compound, system, method, remark, result
"slab model of the orthorhombic Pca21 HfO2 (001) surface (free-standing, 6 cation layers)", "polar axis c, 1×2 cell, with 3 × (F⁻ added on the positive face and O replaced by F on the negative face) per 52 Å² cell", r2SCAN+rVV10, not checked against measurements; it may have no barrier to the lower form; only metastable; the k-mesh can miss a band edge, ionization energy (IE) of the surface toward which the polarization points 7.60 eV; IP (P⁻ surface) 8.20 eV; P+ surface electron affinity 2.84 eV; EA (negative polar face) 3.43 eV; calculated band gap E_g (counting any surface states) 4.77 eV
"c-ZrO2 (100) slab in vacuum (Fm-3m, 6 cation layers)", "bare, held to its symmetry", r2SCAN+rVV10, the same calculation in HSE06 missed its lab check; keeps its phase only while its symmetry is held; the k-mesh can miss a band edge, ionization energy from the bulk VBM averaged over both surfaces 7.89 eV
"m-Hf0.5Zr0.5O2 (100) slab in vacuum (P21/c, 6 cation layers)", "Hf and Zr in alternate planes, at +1.5% biaxial strain, bare", HSE06 on r2SCAN+rVV10 geometries, not checked against measurements; the k-mesh can miss a band edge, ionization energy averaged over both surfaces 8.26 eV; electron affinity χ (two-surface average) 3.30 eV; calculated band gap E_g (counting any surface states) 4.96 eV